Relaxed structures from a DFT study of Zr at the (20-21)[1-210] symmetric tilt grain boundary in hcp Ru

They can include metastable forms and reference structures, such as a clean host or a free molecule. Learned potentials proposed many of the starting structures, and made any amorphous part.

A periodic cell (Ru131Zr), relaxed in r2SCAN with the first 18 atoms held:
132
Lattice="8.1123 0 0 -4.0562 8.8405 0 0 0 25.0707" pbc="T T T"
Ru 1.352 1.648 0
Ru 4.056 1.648 0
Ru 6.76 1.648 0
Ru -1.352 8.221 0
Ru 1.352 8.221 0
Ru 4.056 8.221 0
Ru -1.352 4.112 1.175
Ru 1.352 4.112 1.175
Ru 4.056 4.112 1.175
Ru -2.704 6.351 1.331
Ru 0 6.351 1.331
Ru 2.704 6.351 1.331
Ru -2.704 6.351 23.74
Ru 0 6.351 23.74
Ru 2.704 6.351 23.74
Ru -1.352 4.112 23.895
Ru 1.352 4.112 23.895
Ru 4.056 4.112 23.895
Ru 1.349 0.004 2.2
Ru 4.053 0.004 2.2
Ru 6.757 0.003 2.2
Ru 0 2.246 2.362
Ru 2.704 2.247 2.361
Ru 5.408 2.246 2.36
Ru -0.001 4.713 3.382
Ru 2.7 4.713 3.381
Ru 5.41 4.712 3.381
Ru -1.352 6.993 3.511
Ru 1.351 6.993 3.512
Ru 4.056 6.993 3.514
Ru -0.003 0.612 4.473
Ru 2.701 0.611 4.473
Ru 5.405 0.611 4.473
Ru 1.352 2.861 4.649
Ru 6.761 2.861 4.649
Ru 4.056 2.863 4.651
Ru -1.359 5.349 5.601
Ru 1.351 5.349 5.601
Ru 4.052 5.352 5.608
Ru -2.706 7.609 5.79
Ru 0.001 7.609 5.795
Ru 2.706 7.609 5.79
Ru 1.346 1.227 6.717
Ru 4.052 1.228 6.718
Ru 6.758 1.227 6.717
Ru 0.001 3.485 6.906
Ru 2.707 3.486 6.899
Ru 5.407 3.485 6.899
Ru -2.704 5.973 7.856
Ru -0.003 5.973 7.866
Ru 2.699 5.973 7.856
Ru -1.354 8.232 8.037
Ru 1.353 8.231 8.038
Ru 4.056 8.225 8.041
Ru -0.004 1.83 9.009
Ru 2.699 1.855 8.996
Ru 5.407 1.856 8.996
Ru -1.357 4.106 9.125
Ru 1.354 4.107 9.124
Ru 4.054 4.125 9.139
Ru -1.377 6.572 10.1
Ru 1.37 6.572 10.101
Ru 4.053 6.584 10.16
Ru 4.055 0.013 10.289
Ru -2.695 8.824 10.33
Ru 2.694 8.823 10.33
Ru 1.351 2.483 11.184
Ru 4.051 2.485 11.191
Ru 6.751 2.484 11.184
Ru -0.001 4.668 11.347
Ru 2.692 4.731 11.357
Ru 5.417 4.731 11.356
Ru -0.002 0.643 12.536
Ru 2.664 0.692 12.536
Ru 5.444 0.692 12.536
Zr -0.007 7.136 12.535
Ru -2.738 7.207 12.535
Ru 2.726 7.209 12.534
Ru -0.001 4.668 13.723
Ru 2.692 4.732 13.714
Ru 5.417 4.731 13.714
Ru 1.353 2.482 13.887
Ru 4.053 2.484 13.88
Ru 6.753 2.482 13.887
Ru -2.695 8.823 14.741
Ru 2.693 8.823 14.74
Ru 4.055 0.012 14.782
Ru 4.054 6.584 14.911
Ru -1.376 6.571 14.971
Ru 1.37 6.571 14.97
Ru -1.357 4.106 15.947
Ru 1.354 4.106 15.947
Ru 4.054 4.125 15.931
Ru -0.002 1.829 16.062
Ru 2.7 1.854 16.074
Ru 5.408 1.855 16.074
Ru -1.355 8.232 17.034
Ru 1.352 8.231 17.033
Ru 4.055 8.225 17.03
Ru -2.704 5.973 17.214
Ru -0.002 5.973 17.205
Ru 2.699 5.973 17.215
Ru 0 3.485 18.165
Ru 2.706 3.485 18.172
Ru 5.407 3.484 18.172
Ru 1.347 1.227 18.353
Ru 4.053 1.228 18.353
Ru 6.759 1.226 18.353
Ru -2.706 7.609 19.28
Ru 0 7.61 19.277
Ru 2.706 7.61 19.281
Ru -1.358 5.349 19.469
Ru 1.352 5.349 19.469
Ru 4.053 5.352 19.463
Ru 1.352 2.861 20.422
Ru 4.056 2.862 20.419
Ru 6.761 2.861 20.421
Ru -0.001 0.611 20.597
Ru 2.703 0.61 20.597
Ru 5.406 0.611 20.597
Ru -1.353 6.993 21.559
Ru 1.35 6.993 21.56
Ru 4.055 6.993 21.557
Ru -0.001 4.713 21.689
Ru 2.7 4.712 21.689
Ru 5.41 4.712 21.689
Ru -0.001 2.246 22.708
Ru 2.702 2.246 22.71
Ru 5.407 2.246 22.71
Ru 1.35 0.003 22.87
Ru 4.054 0.004 22.871
Ru 6.758 0.003 22.871

A periodic cell (Ru131Zr), relaxed in r2SCAN with the first 18 atoms held:
132
Lattice="8.1123 0 0 -4.0562 8.8405 0 0 0 25.0707" pbc="T T T"
Ru 1.352 1.648 0
Ru 4.056 1.648 0
Ru 6.76 1.648 0
Ru -1.352 8.221 0
Ru 1.352 8.221 0
Ru 4.056 8.221 0
Ru -1.352 4.112 1.175
Ru 1.352 4.112 1.175
Ru 4.056 4.112 1.175
Ru -2.704 6.351 1.331
Ru 0 6.351 1.331
Ru 2.704 6.351 1.331
Ru -2.704 6.351 23.74
Ru 0 6.351 23.74
Ru 2.704 6.351 23.74
Ru -1.352 4.112 23.895
Ru 1.352 4.112 23.895
Ru 4.056 4.112 23.895
Ru 1.349 0.01 2.199
Ru 4.051 0.011 2.2
Ru 6.76 0.011 2.2
Ru 0.001 2.253 2.363
Ru 2.703 2.253 2.362
Ru 5.408 2.253 2.367
Ru -0.002 4.725 3.381
Ru 2.703 4.725 3.382
Ru 5.407 4.724 3.382
Ru -1.353 7.007 3.511
Ru 1.351 7.009 3.515
Ru 4.057 7.007 3.511
Ru -0.006 0.63 4.469
Ru 2.703 0.63 4.469
Ru 5.405 0.634 4.478
Ru 1.352 2.882 4.653
Ru 4.058 2.882 4.652
Ru 6.759 2.881 4.652
Ru -1.357 5.374 5.603
Ru 1.348 5.374 5.606
Ru 4.053 5.374 5.603
Ru -2.704 7.635 5.796
Ru 0.001 7.636 5.79
Ru 2.705 7.635 5.79
Ru 1.349 1.261 6.73
Ru 4.045 1.261 6.721
Ru 6.764 1.261 6.721
Ru -0.002 3.522 6.904
Ru 2.706 3.522 6.904
Ru 5.408 3.523 6.901
Ru -2.707 5.998 7.866
Ru -0.007 6.018 7.855
Ru 2.706 6.018 7.857
Ru -1.354 8.251 8.039
Ru 1.352 8.259 8.028
Ru 4.058 8.252 8.039
Ru -0.024 1.872 8.97
Ru 2.721 1.873 8.97
Ru 5.405 1.862 9.007
Ru 1.35 4.189 9.134
Ru -1.342 4.137 9.153
Ru 4.043 4.137 9.154
Ru -1.371 6.662 10.118
Ru 1.349 6.651 10.12
Ru 4.068 6.661 10.117
Ru 1.351 0.025 10.331
Ru 4.043 0.047 10.331
Ru 6.772 0.046 10.332
Ru 4.078 2.509 11.214
Ru 6.729 2.51 11.214
Ru 5.407 4.786 11.312
Ru -0.056 4.88 11.307
Ru 2.756 4.88 11.308
Zr 1.348 2.613 11.392
Ru 5.406 0.602 12.543
Ru -2.708 7.18 12.536
Ru -0.049 0.562 12.57
Ru 2.751 0.562 12.57
Ru 0.007 7.176 12.573
Ru 2.689 7.176 12.575
Ru 0.013 4.649 13.682
Ru 2.69 4.65 13.683
Ru 5.407 4.67 13.682
Ru 4.042 2.435 13.886
Ru 6.768 2.435 13.885
Ru 1.348 2.41 14.002
Ru -2.705 8.77 14.768
Ru 0.006 8.786 14.774
Ru 2.697 8.786 14.775
Ru -1.351 6.528 14.893
Ru 1.351 6.526 14.903
Ru 4.052 6.527 14.894
Ru -1.354 4.092 15.93
Ru 4.055 4.092 15.93
Ru 1.351 4.093 15.961
Ru -0.01 1.8 16.105
Ru 2.711 1.8 16.105
Ru 5.406 1.812 16.068
Ru -1.352 8.18 17.029
Ru 1.351 8.184 17.029
Ru 4.054 8.181 17.029
Ru -2.707 5.936 17.201
Ru -0.006 5.937 17.208
Ru 2.704 5.937 17.208
Ru -0.002 3.458 18.17
Ru 2.707 3.457 18.17
Ru 5.409 3.455 18.161
Ru 1.349 1.192 18.355
Ru 4.053 1.194 18.357
Ru 6.758 1.194 18.358
Ru -2.704 7.581 19.278
Ru 0.001 7.582 19.28
Ru 2.704 7.582 19.28
Ru -1.356 5.325 19.462
Ru 1.349 5.327 19.462
Ru 4.055 5.325 19.462
Ru 1.352 2.841 20.419
Ru 4.058 2.84 20.421
Ru 6.758 2.84 20.421
Ru -0.003 0.591 20.598
Ru 2.703 0.592 20.598
Ru 5.406 0.591 20.6
Ru -1.353 6.978 21.557
Ru 1.351 6.977 21.559
Ru 4.056 6.978 21.557
Ru -0.002 4.699 21.686
Ru 2.704 4.699 21.687
Ru 5.407 4.7 21.687
Ru -0.001 2.238 22.711
Ru 2.703 2.239 22.711
Ru 5.407 2.239 22.713
Ru -2.706 8.835 22.868
Ru -0.002 8.836 22.869
Ru 2.703 8.835 22.869

A periodic cell (Ru131Zr), relaxed in r2SCAN with the first 18 atoms held:
132
Lattice="8.1123 0 0 -4.0562 8.8405 0 0 0 25.0707" pbc="T T T"
Ru 1.352 1.648 0
Ru 4.056 1.648 0
Ru 6.76 1.648 0
Ru -1.352 8.221 0
Ru 1.352 8.221 0
Ru 4.056 8.221 0
Ru -1.352 4.112 1.175
Ru 1.352 4.112 1.175
Ru 4.056 4.112 1.175
Ru -2.704 6.351 1.331
Ru 0 6.351 1.331
Ru 2.704 6.351 1.331
Ru -2.704 6.351 23.74
Ru 0 6.351 23.74
Ru 2.704 6.351 23.74
Ru -1.352 4.112 23.895
Ru 1.352 4.112 23.895
Ru 4.056 4.112 23.895
Ru -2.707 8.837 2.202
Ru -0.003 8.838 2.201
Ru 2.702 8.837 2.201
Ru 0 2.24 2.357
Ru 2.703 2.24 2.359
Ru 5.409 2.24 2.359
Ru -0.001 4.702 3.383
Ru 2.703 4.704 3.384
Ru 5.406 4.704 3.384
Ru -1.353 6.981 3.514
Ru 1.351 6.981 3.514
Ru 4.056 6.983 3.514
Ru -0.003 0.598 4.473
Ru 2.702 0.597 4.474
Ru 5.404 0.597 4.475
Ru 1.353 2.846 4.648
Ru 6.759 2.846 4.649
Ru 4.056 2.849 4.653
Ru -1.356 5.332 5.608
Ru 1.347 5.332 5.608
Ru 4.052 5.333 5.605
Ru -2.705 7.59 5.792
Ru 0 7.585 5.796
Ru 2.705 7.59 5.792
Ru 1.349 1.205 6.714
Ru 4.052 1.197 6.714
Ru 6.755 1.205 6.715
Ru 0 3.465 6.906
Ru 2.702 3.466 6.902
Ru 5.41 3.467 6.902
Ru -0.004 5.94 7.885
Ru -2.705 5.955 7.862
Ru 2.699 5.955 7.862
Ru -1.348 8.198 8.038
Ru 1.346 8.198 8.038
Ru 4.056 8.202 8.043
Ru -0.004 1.83 9.007
Ru 2.708 1.802 8.988
Ru 5.396 1.801 8.988
Ru -1.366 4.081 9.115
Ru 1.363 4.08 9.114
Ru 4.054 4.085 9.114
Ru 4.051 6.579 10.145
Ru -1.37 6.575 10.153
Ru 1.362 6.576 10.153
Ru -2.705 8.786 10.314
Ru -0.002 8.777 10.342
Ru 2.703 8.786 10.315
Ru 1.378 2.38 11.165
Ru 4.051 2.447 11.183
Ru 6.724 2.38 11.166
Ru 2.768 4.701 11.341
Ru 5.339 4.702 11.34
Zr -0.003 4.616 11.528
Ru -0.002 0.615 12.531
Ru 2.707 0.622 12.549
Ru 5.4 0.622 12.55
Ru -2.699 7.187 12.531
Ru 2.688 7.187 12.532
Ru -0.005 7.223 12.593
Ru 2.662 4.753 13.699
Ru 5.448 4.754 13.698
Ru 1.334 2.518 13.854
Ru 4.053 2.512 13.86
Ru 6.771 2.517 13.855
Ru -0.001 4.817 13.935
Ru 6.769 0.034 14.749
Ru 1.341 0.034 14.75
Ru 4.055 0.036 14.755
Ru 4.054 6.617 14.895
Ru -1.387 6.663 14.949
Ru 1.382 6.663 14.949
Ru 4.055 4.154 15.924
Ru -1.378 4.14 15.963
Ru 1.375 4.139 15.963
Ru -0.002 1.868 16.065
Ru 2.703 1.875 16.06
Ru 5.405 1.874 16.06
Ru -1.356 8.252 17.037
Ru 1.353 8.252 17.037
Ru 4.055 8.254 17.024
Ru -2.713 6.003 17.216
Ru -0.002 6 17.215
Ru 2.709 6.003 17.215
Ru 0 3.509 18.172
Ru 2.711 3.508 18.17
Ru 5.401 3.507 18.169
Ru 4.053 1.25 18.35
Ru 6.758 1.25 18.349
Ru 1.348 1.25 18.35
Ru -2.706 7.63 19.279
Ru 0 7.629 19.277
Ru 2.706 7.63 19.278
Ru -1.357 5.368 19.463
Ru 1.351 5.369 19.463
Ru 4.053 5.367 19.469
Ru 1.353 2.877 20.419
Ru 4.056 2.873 20.424
Ru 6.76 2.877 20.419
Ru -0.001 0.626 20.596
Ru 2.702 0.625 20.596
Ru 5.407 0.626 20.596
Ru -1.354 7.003 21.558
Ru 1.352 7.003 21.558
Ru 4.055 7.005 21.559
Ru -0.001 4.723 21.688
Ru 2.703 4.722 21.689
Ru 5.407 4.722 21.689
Ru -0.001 2.252 22.706
Ru 2.704 2.252 22.707
Ru 5.407 2.251 22.707
Ru 1.35 0.009 22.872
Ru 4.054 0.007 22.87
Ru 6.758 0.008 22.871

A periodic cell (Ru131Zr), relaxed in r2SCAN with the first 18 atoms held:
132
Lattice="8.1123 0 0 -4.0562 8.8405 0 0 0 25.0707" pbc="T T T"
Ru 1.352 1.648 0
Ru 4.056 1.648 0
Ru 6.76 1.648 0
Ru -1.352 8.221 0
Ru 1.352 8.221 0
Ru 4.056 8.221 0
Ru -1.352 4.112 1.175
Ru 1.352 4.112 1.175
Ru 4.056 4.112 1.175
Ru -2.704 6.351 1.331
Ru 0 6.351 1.331
Ru 2.704 6.351 1.331
Ru -2.704 6.351 23.74
Ru 0 6.351 23.74
Ru 2.704 6.351 23.74
Ru -1.352 4.112 23.895
Ru 1.352 4.112 23.895
Ru 4.056 4.112 23.895
Ru 1.35 0 2.201
Ru 4.053 0 2.202
Ru 6.758 0.001 2.201
Ru 0 2.244 2.359
Ru 2.703 2.244 2.359
Ru 5.408 2.246 2.364
Ru -0.005 4.707 3.38
Ru 2.706 4.707 3.38
Ru 5.407 4.713 3.388
Ru -1.354 6.989 3.512
Ru 1.352 6.989 3.514
Ru 4.057 6.989 3.512
Ru -0.003 0.605 4.473
Ru 2.701 0.605 4.473
Ru 5.405 0.608 4.475
Ru 4.058 2.854 4.648
Ru 6.759 2.853 4.647
Ru 1.352 2.855 4.654
Ru -1.353 5.343 5.603
Ru 1.348 5.343 5.611
Ru 4.049 5.343 5.603
Ru -2.704 7.603 5.796
Ru -0.002 7.605 5.792
Ru 2.706 7.604 5.792
Ru 1.349 1.21 6.73
Ru 4.045 1.225 6.715
Ru 6.765 1.225 6.715
Ru -0.002 3.467 6.906
Ru 2.706 3.467 6.906
Ru 5.408 3.48 6.911
Ru -0.023 5.95 7.836
Ru 2.721 5.951 7.835
Ru -2.707 5.956 7.876
Ru 1.352 8.241 8.013
Ru -1.342 8.203 8.058
Ru 4.046 8.203 8.058
Ru -0.005 1.833 8.992
Ru 2.7 1.834 8.991
Ru 5.404 1.824 9.01
Ru -1.347 4.115 9.138
Ru 1.35 4.072 9.122
Ru 4.048 4.115 9.138
Ru -1.402 6.555 10.17
Zr 1.348 6.593 10.243
Ru 4.097 6.554 10.169
Ru 4.02 0.044 10.321
Ru 6.791 0.044 10.322
Ru -2.706 8.826 10.323
Ru 1.346 2.474 11.184
Ru 4.056 2.464 11.207
Ru 6.748 2.463 11.208
Ru -0.04 4.634 11.415
Ru 2.739 4.634 11.416
Ru 5.406 4.684 11.376
Ru 0.006 0.627 12.549
Ru 2.694 0.626 12.549
Ru 5.405 0.592 12.543
Ru -2.71 7.19 12.515
Ru -0.04 7.199 12.637
Ru 2.734 7.2 12.637
Ru 5.406 4.744 13.73
Ru -0.002 4.748 13.756
Ru 2.702 4.748 13.757
Ru 1.348 2.494 13.87
Ru 4.054 2.493 13.872
Ru 6.754 2.492 13.872
Ru 1.35 0.013 14.759
Ru 4.053 0.015 14.766
Ru 6.761 0.014 14.767
Ru -1.358 6.608 14.94
Ru 1.349 6.618 14.92
Ru 4.056 6.607 14.94
Ru -1.355 4.131 15.935
Ru 1.35 4.137 15.94
Ru 4.055 4.13 15.936
Ru -0.001 1.857 16.067
Ru 2.7 1.857 16.068
Ru 5.406 1.857 16.066
Ru -1.354 8.237 17.037
Ru 1.351 8.235 17.033
Ru 4.056 8.237 17.037
Ru -2.707 5.983 17.214
Ru -0.007 5.984 17.217
Ru 2.705 5.984 17.217
Ru 0 3.495 18.167
Ru 2.705 3.495 18.167
Ru 5.409 3.493 18.167
Ru 1.348 1.238 18.352
Ru 4.053 1.238 18.353
Ru 6.757 1.237 18.353
Ru -2.704 7.618 19.279
Ru 0 7.617 19.279
Ru 2.704 7.617 19.279
Ru -1.354 5.356 19.465
Ru 1.349 5.357 19.465
Ru 4.052 5.357 19.465
Ru 1.352 2.867 20.42
Ru 4.056 2.868 20.42
Ru 6.76 2.868 20.42
Ru -0.001 0.617 20.597
Ru 2.703 0.617 20.597
Ru 5.407 0.618 20.596
Ru -1.353 6.997 21.559
Ru 1.351 6.998 21.559
Ru 4.055 6.997 21.559
Ru -0.002 4.716 21.688
Ru 2.703 4.716 21.688
Ru 5.407 4.716 21.689
Ru -0.001 2.248 22.708
Ru 2.703 2.248 22.708
Ru 5.407 2.248 22.708
Ru 1.35 0.005 22.87
Ru 4.054 0.005 22.871
Ru 6.759 0.005 22.871

A periodic cell (Ru131Zr), relaxed in r2SCAN with the first 18 atoms held:
132
Lattice="8.1123 0 0 -4.0562 8.8405 0 0 0 25.0707" pbc="T T T"
Ru 1.352 1.648 0
Ru 4.056 1.648 0
Ru 6.76 1.648 0
Ru -1.352 8.221 0
Ru 1.352 8.221 0
Ru 4.056 8.221 0
Ru -1.352 4.112 1.175
Ru 1.352 4.112 1.175
Ru 4.056 4.112 1.175
Ru -2.704 6.351 1.331
Ru 0 6.351 1.331
Ru 2.704 6.351 1.331
Ru -2.704 6.351 23.74
Ru 0 6.351 23.74
Ru 2.704 6.351 23.74
Ru -1.352 4.112 23.895
Ru 1.352 4.112 23.895
Ru 4.056 4.112 23.895
Ru 1.348 0.004 2.203
Ru 4.054 0.003 2.201
Ru 6.76 0.003 2.203
Ru -0.001 2.249 2.362
Ru 2.704 2.245 2.363
Ru 5.408 2.245 2.361
Ru -0.001 4.714 3.384
Ru 2.704 4.714 3.385
Ru 5.406 4.714 3.384
Ru -1.353 6.993 3.511
Ru 1.353 6.994 3.511
Ru 4.056 6.996 3.521
Ru -0.003 0.613 4.471
Ru 2.7 0.613 4.476
Ru 5.406 0.613 4.475
Ru 1.351 2.863 4.649
Ru 6.762 2.863 4.649
Ru 4.056 2.859 4.655
Ru 4.053 5.348 5.606
Ru -1.354 5.353 5.607
Ru 1.347 5.353 5.606
Ru -2.71 7.61 5.789
Ru 0 7.613 5.798
Ru 2.711 7.61 5.789
Ru 1.343 1.235 6.719
Ru 4.052 1.226 6.733
Ru 6.76 1.235 6.719
Ru 0.001 3.489 6.916
Ru 2.708 3.494 6.894
Ru 5.405 3.494 6.895
Ru -2.708 5.962 7.867
Ru -0.003 5.983 7.878
Ru 2.702 5.963 7.867
Ru -1.368 8.217 8.006
Ru 1.369 8.217 8.007
Ru 4.056 8.21 8.061
Ru -0.004 1.857 9.015
Ru 2.676 1.886 8.982
Ru 5.431 1.887 8.983
Ru -1.347 4.115 9.14
Ru 1.345 4.115 9.14
Ru 4.054 4.102 9.149
Ru -1.382 6.514 10.16
Ru 1.378 6.513 10.16
Ru 4.053 6.56 10.178
Ru -2.756 8.824 10.341
Ru 2.756 8.823 10.34
Zr 0 8.804 10.353
Ru 1.357 2.466 11.207
Ru 4.051 2.512 11.226
Ru 6.745 2.466 11.207
Ru -0.001 4.711 11.37
Ru 2.699 4.715 11.384
Ru 5.411 4.715 11.385
Ru -2.699 7.19 12.54
Ru 2.691 7.19 12.54
Ru -0.001 0.615 12.558
Ru 2.667 0.624 12.586
Ru 5.441 0.624 12.585
Ru -0.005 7.122 12.59
Ru -0.002 4.71 13.742
Ru 2.699 4.728 13.728
Ru 5.41 4.729 13.727
Ru 1.35 2.489 13.884
Ru 4.053 2.481 13.885
Ru 6.757 2.489 13.884
Ru -2.708 8.825 14.768
Ru -0.001 8.826 14.754
Ru 2.706 8.825 14.767
Ru -1.355 6.588 14.932
Ru 1.35 6.588 14.931
Ru 4.054 6.587 14.918
Ru -1.356 4.12 15.942
Ru 1.352 4.121 15.943
Ru 4.055 4.118 15.934
Ru -0.002 1.843 16.071
Ru 2.703 1.842 16.07
Ru 5.406 1.842 16.07
Ru -1.353 8.223 17.036
Ru 1.35 8.223 17.036
Ru 4.055 8.224 17.03
Ru -2.708 5.973 17.21
Ru -0.003 5.972 17.211
Ru 2.703 5.973 17.21
Ru 0 3.485 18.166
Ru 2.706 3.485 18.166
Ru 5.407 3.485 18.166
Ru 1.349 1.226 18.352
Ru 4.053 1.225 18.351
Ru 6.758 1.226 18.352
Ru -2.703 7.608 19.279
Ru 0 7.608 19.279
Ru 2.704 7.608 19.279
Ru -1.355 5.349 19.463
Ru 1.35 5.349 19.464
Ru 4.053 5.35 19.463
Ru 1.353 2.861 20.419
Ru 4.056 2.86 20.419
Ru 6.76 2.861 20.419
Ru -0.002 0.611 20.596
Ru 2.703 0.611 20.597
Ru 5.406 0.611 20.597
Ru -1.354 6.992 21.558
Ru 1.352 6.992 21.557
Ru 4.055 6.992 21.559
Ru -0.001 4.712 21.687
Ru 2.703 4.712 21.688
Ru 5.407 4.712 21.688
Ru -0.001 2.247 22.708
Ru 2.703 2.246 22.708
Ru 5.408 2.246 22.708
Ru 1.35 0.003 22.87
Ru 4.054 0.002 22.87
Ru 6.758 0.003 22.87

A periodic cell (Ru131Zr), relaxed in r2SCAN with the first 18 atoms held:
132
Lattice="8.1123 0 0 -4.0562 8.8405 0 0 0 25.0707" pbc="T T T"
Ru 1.352 1.648 0
Ru 4.056 1.648 0
Ru 6.76 1.648 0
Ru -1.352 8.221 0
Ru 1.352 8.221 0
Ru 4.056 8.221 0
Ru -1.352 4.112 1.175
Ru 1.352 4.112 1.175
Ru 4.056 4.112 1.175
Ru -2.704 6.351 1.331
Ru 0 6.351 1.331
Ru 2.704 6.351 1.331
Ru -2.704 6.351 23.74
Ru 0 6.351 23.74
Ru 2.704 6.351 23.74
Ru -1.352 4.112 23.895
Ru 1.352 4.112 23.895
Ru 4.056 4.112 23.895
Ru 1.352 0.003 2.198
Ru 4.053 0.006 2.205
Ru 6.755 0.003 2.198
Ru 0 2.248 2.364
Ru 2.706 2.247 2.36
Ru 5.406 2.247 2.36
Ru -0.001 4.717 3.383
Ru 2.704 4.714 3.383
Ru 5.405 4.714 3.382
Ru -1.351 6.994 3.511
Ru 1.351 6.994 3.511
Ru 4.056 6.995 3.517
Ru -0.003 0.614 4.482
Ru 2.697 0.613 4.47
Ru 5.41 0.613 4.47
Ru 1.354 2.868 4.652
Ru 4.057 2.865 4.658
Ru 6.757 2.869 4.651
Ru 4.053 5.343 5.616
Ru -1.365 5.366 5.603
Ru 1.358 5.367 5.602
Ru -2.701 7.602 5.8
Ru 0.001 7.615 5.8
Ru 2.703 7.602 5.8
Ru 1.374 1.223 6.691
Ru 4.052 1.22 6.743
Ru 6.732 1.223 6.691
Ru 0.001 3.538 6.867
Ru 2.693 3.483 6.922
Ru 5.421 3.484 6.923
Ru -2.703 5.976 7.862
Ru -0.002 5.974 7.875
Ru 2.7 5.976 7.861
Ru 4.056 8.173 8.044
Ru -1.363 8.23 8.067
Ru 1.364 8.231 8.066
Zr -0.004 1.85 9.027
Ru 2.75 1.845 9.022
Ru 5.357 1.846 9.023
Ru 4.055 4.132 9.15
Ru -1.38 4.184 9.155
Ru 1.378 4.185 9.155
Ru -1.344 6.587 10.179
Ru 1.338 6.587 10.178
Ru 4.054 6.607 10.164
Ru -2.676 8.788 10.379
Ru 0 8.819 10.353
Ru 2.674 8.788 10.379
Ru 4.05 2.497 11.222
Ru 1.372 2.501 11.281
Ru 6.73 2.502 11.281
Ru 0 4.698 11.366
Ru 2.705 4.742 11.369
Ru 5.405 4.741 11.37
Ru -0.002 0.612 12.55
Ru -0.004 7.173 12.545
Ru 2.707 0.603 12.566
Ru 5.402 0.603 12.565
Ru -2.708 7.174 12.572
Ru 2.699 7.174 12.573
Ru -0.002 4.715 13.728
Ru 2.7 4.711 13.729
Ru 5.407 4.711 13.729
Ru 1.349 2.475 13.902
Ru 4.051 2.476 13.887
Ru 6.755 2.475 13.901
Ru -2.703 8.822 14.759
Ru -0.001 8.822 14.762
Ru 2.701 8.823 14.76
Ru -1.354 6.578 14.919
Ru 1.349 6.578 14.92
Ru 4.053 6.58 14.911
Ru -1.356 4.118 15.942
Ru 1.352 4.118 15.942
Ru 4.054 4.116 15.941
Ru -0.002 1.835 16.065
Ru 2.702 1.835 16.075
Ru 5.405 1.836 16.075
Ru -1.355 8.216 17.032
Ru 1.351 8.216 17.032
Ru 4.055 8.216 17.03
Ru -2.707 5.966 17.211
Ru -0.003 5.967 17.211
Ru 2.7 5.967 17.21
Ru 0 3.478 18.165
Ru 2.704 3.479 18.167
Ru 5.408 3.479 18.167
Ru 1.349 1.219 18.353
Ru 4.052 1.22 18.352
Ru 6.756 1.22 18.353
Ru -2.705 7.604 19.278
Ru 0 7.604 19.278
Ru 2.704 7.604 19.277
Ru -1.356 5.345 19.463
Ru 1.348 5.345 19.463
Ru 4.053 5.345 19.462
Ru 1.352 2.857 20.419
Ru 4.056 2.857 20.419
Ru 6.76 2.857 20.419
Ru -0.002 0.608 20.596
Ru 2.701 0.607 20.596
Ru 5.407 0.607 20.597
Ru -1.353 6.99 21.557
Ru 1.351 6.99 21.558
Ru 4.055 6.989 21.558
Ru -0.002 4.71 21.687
Ru 2.702 4.71 21.687
Ru 5.407 4.71 21.687
Ru -0.001 2.244 22.709
Ru 2.703 2.245 22.708
Ru 5.407 2.245 22.708
Ru 1.351 0.001 22.87
Ru 4.054 0.002 22.869
Ru 6.757 0.001 22.87
